crystal	symmetry	case	experimental value	functional	remark	result
Be1 Hg3 S2 Se2	Fmm2	+2% equibiaxial strain in (001), other strain components zero	-	HSE06	without LO-TO splitting	highest optical phonon frequency at Γ 494 1/cm
ordered Al0.75In0.25N	P-43m	-	-	r2SCAN	-	mass density 4.521 g/cm^3; nearest-neighbor distance averaged over all atoms 1.937 Å; unit-cell parameter a 4.522 Å; Al–neighbour distance averaged over the 4 closest atoms 1.913 Å; In–neighbour distance averaged over the 4 closest atoms 2.112 Å
Ra1 S2	C2/c	biaxial ε∥ = -1.6%, (001) plane	-	HSE06	-	lowest optical-branch frequency at the BZ center (negative for an imaginary mode) 49.94 1/cm
Al4 Ni1 Rh1	I4/mmm	cell parameters taken from Mg4RhNi	-	PBEsol	-	electronic density of states near the Fermi level (within about 0.2 eV) 0.455 states/eV per atom; Drude plasma energy ħω_p averaged over directions 5.549 eV; unscreened plasma energy in the basal plane 6.180 eV; c-axis unscreened plasma energy 3.997 eV; direction-averaged ρλ 11.97 10⁻¹⁶ Ω m²; in-plane ρ0 × λ (⊥ c) 9.446 10⁻¹⁶ Ω m²
HfZn3	Pm-3m	on the lattice of NbZn3	-	LDA	-	bulk modulus 170 GPa
Al1 O6 Pb2 Ta1	Fm-3m	under an applied pressure of 6 GPa	-	GAM	-	lowest optical-branch frequency at the BZ center (negative for an imaginary mode) 53.91 1/cm
Ca1 Cl4 In1 Tl1	Cm	-	-	PBEsol	-	CBM effective mass 0.61 m_e
Au1 Ba2 P1	Fm-3m	-	-	LDA	-	stiffness matrix element C44 24.51 GPa; Voigt-Reuss-Hill Poisson ratio ν_VRH 0.269; polycrystalline longitudinal sound velocity 3.389 km/s; polycrystalline transverse sound velocity 1.906 km/s; Debye temperature (elastic) 207.0 K
rhombohedral lanthanum ferrite	-	under an applied pressure of 2.5 GPa	LaFeO3 (orthorhombic perovskite, Pnma) at ambient pressure: saturation moment per atom 0.0088 μB (single crystal, in a saturating field, weak ferromagnetic moment of canted antiferromagnet, bulk)	r2SCAN	-	net spin moment 0.97 μB per atom
Al1 Mg2 Zn3	R-3m	-	-	PET-MAD-S 1.6 (machine-learned potential)	-	E_form -0.12 eV atom⁻¹
antiperovskite Ti3InN	-	-	-	vdW-DF-cx	-	average volume per atom 14.4 Å3/atom
AlPbO3	P-31m	-	-	r2SCAN	-	lowest optical-branch frequency at the BZ center (negative for an imaginary mode) 79.75 1/cm; directionally averaged lattice thermal conductivity κL at 300 K 11.64 W/m-K; phonon thermal conductivity κph in the plane normal to c at 300 K 13.83 W/m-K; isotropic average of the lattice thermal conductivity tensor at 300 K in the absence of isotopic disorder 11.66 W/m-K
TaPt2Cu	Pmmm	-	-	HSE06	-	average volume per atom 14.9 Å3/atom
Zr4CN3	Pmmm	-	-	r2SCAN	-	electronic density of states near the Fermi level (within about 0.2 eV) 0.310 states/eV per atom; Hill-averaged shear modulus GH 168.6 GPa; Hill-averaged Young's modulus 414.3 GPa; Voigt-Reuss-Hill Poisson ratio ν_VRH 0.229; polycrystalline longitudinal sound velocity 8.244 km/s; polycrystalline transverse sound velocity 4.888 km/s
ordered Sn0.125Ge0.625Si0.25	Cmm2	biaxial ε∥ = +1.5%, (001) plane	-	PET-OMat-S (machine-learned potential)	-	lowest optical-branch frequency at the BZ center (negative for an imaginary mode) 65.53 1/cm
H4 La1 Y1	P4/nmm	2/2 superlattice	-	PBEsol	-	bulk modulus 75 GPa
N3 Nb5 Ta1	Cm	-	-	LDA	-	electronic density of states near the Fermi level (within about 0.2 eV) 0.395 states/eV per atom
VFeCoGa	F-43m	+0.8% biaxial strain in the (001) plane	-	SCAN	doubtful	net spin moment 0.25 μB per atom
ordered Ta0.5Nb0.5P	Pmm2	biaxial ε∥ = -0.75%, (010) plane	-	PBEsol	-	electronic density of states near the Fermi level (within about 0.2 eV) 0.109 states/eV per atom; E(ε) − E(0) 1.827 meV atom⁻¹; ⟨σ∥⟩ (tension positive) -2.520 GPa
ZnPtO3	R3c	-	-	B3PW91	-	calculated electronic band gap 2.64 eV
ordered Ge0.5SiSn0.5PbC2	P1	uniaxial ε_[001] = +1%, ε⊥ = 0	-	DD-PBE0	-	calculated electronic band gap 0.89 eV
O1 Ti1 Y1	P4/nmm	cell parameters taken from ScTiO	-	HSE06	-	calculated electronic band gap 0.00 eV
ordered Cd0.6Hg0.4Se	I-4m2	uniaxial ε_[100] = +2%, ε⊥ = 0	-	MACE-MPA-0+D3(BJ) (machine-learned potential)	without LO-TO splitting	highest optical phonon frequency at Γ 182 1/cm
Au3 Ge1 La1	Cm	-	-	PET-OMat-S (machine-learned potential)	-	Hill-averaged shear modulus GH 16.51 GPa; Hill-averaged Young's modulus 46.55 GPa; Voigt-Reuss-Hill Poisson ratio ν_VRH 0.410; polycrystalline longitudinal sound velocity 2.984 km/s; polycrystalline transverse sound velocity 1.166 km/s; Debye temperature (elastic) 140.5 K
GaB2NSb2	P3m1	-	-	PBEsol	-	average volume per atom 16.0 Å3/atom
Au1 In1 Se2	R3m	-	-	WC	doubtful: it includes the strain energy of another functional's geometry	E_form -0.13 eV atom⁻¹
Bi3 Co1 Mn3 Ru5	Imm2	-	-	r2SCAN	-	E_form 0.13 eV atom⁻¹
SnGe	P-6m2	-1.5% uniaxial strain along [0001]	-	HSE06	-	calculated electronic band gap 0.00 eV
ZrTiTe4	P2/m	-2% uniaxial strain along [001]	-	optB88-vdW	doubtful	electronic density of states near the Fermi level (within about 0.2 eV) 0.378 states/eV per atom
Ni2CuGa4	I4/mmm	-	-	SevenNet-l3i5 (machine-learned potential)	-	stiffness matrix element C44 37.77 GPa; Voigt-Reuss-Hill Poisson ratio ν_VRH 0.405; polycrystalline longitudinal sound velocity 4.393 km/s; polycrystalline transverse sound velocity 1.753 km/s; Debye temperature (elastic) 245.1 K
ordered Ga0.2Al0.8N	I-4	-	-	PBEsol	-	average volume per atom 10.7 Å3/atom
ordered Sc0.6Ga0.2Al0.2N	R3m	+3% [0001] uniaxial strain	-	HSEsol	-	calculated min. direct gap 3.496 eV